Computed values

compound & space group & case & functional & remark & result \\
\hline
TaSn3S7Se & P3m1 & - & optB86b-vdW & - & near-Fermi-level density of states (DOS, window half-width ≈ 0.4 eV) 0.208 states/eV per atom \\
Fr3Cu3Sb2 & R-3m & - & r²SCAN & - & computed band gap E$_g$ 1.44 eV \\
Ir-Ni-Cu-Ag compound IrNiCu$_4$Ag & Cm & - & r2SCAN+rVV10 & - & near-Fermi-level density of states (DOS, window half-width ≈ 0.4 eV) 0.663 states/eV per atom \\
CaMgS$_2$O$_8$ & P-3m1 & - & rSCAN & - & computed band gap E$_g$ 6.55 eV \\
Ga$_2$GeSe & I-42d & - & r²SCAN & - & conduction-band effective mass 0.05 m₀ \\
MoRuNi & P21/m & (010) surface, 4.2 Å film & PBEsol & - & vacuum work function 4.84 eV \\
Hf-Ru-Sn compound Hf$_4$Ru$_5$Sn & P4/mmm & - & PBEsol & - & near-Fermi-level density of states (DOS, window half-width ≈ 0.2 eV) 0.227 states/eV per atom; G$_{Hill}$ 105.0 GPa; isotropic Young's modulus in the Voigt–Reuss–Hill (VRH) scheme 270.6 GPa; C11 383.2 GPa; C12 130.0 GPa; C13 123.7 GPa \\
Pd-Zn compound PdZn$_3$ & Pm-3m & (111) face, film 4.4 angstroms in thickness & PBEsol & doubtful & near-Fermi-level density of states (DOS, window half-width ≈ 0.2 eV) 0.448 states/eV per atom \\
TiCo4Al5 & P4/mmm & Ga substituting for Co (site 2 of 2), 1 in 16 & PBEsol+DMFT & - & largest long-lived d-shell local moment in the paramagnetic state 0.320 Bohr magnetons; largest equal-time local magnetic moment of any d shell 1.663 Bohr magnetons \\
Ba-Pb compound BaPb$_3$ & R-3m & - & r2SCAN+rVV10 & - & near-Fermi-level density of states (DOS, window half-width ≈ 0.4 eV) 0.468 states/eV per atom \\
Hf-Pt-Pb compound Hf$_2$PtPb & P4/mmm & - & PET-OMat-S (machine-learned potential) & - & G$_{Hill}$ 25.54 GPa; isotropic Young's modulus in the Voigt–Reuss–Hill (VRH) scheme 71.60 GPa; excess enthalpy over a mechanical mixture of Pm-3m Hf$_3$Pb and Pm-3m Pt$_3$Pb -318.3 meV/atom; Voigt-Reuss-Hill Poisson ratio ν$_{VRH}$ 0.402; longitudinal sound velocity v$_l$ (polycrystalline) 3.167 km s⁻¹; polycrystalline transverse sound velocity 1.284 km s⁻¹ \\
SiGe & P63mc & neutral Si vacancy (site 2 of 3), 36-atom cell & r²SCAN & - & computed HOMO-LUMO gap 0.000 eV \\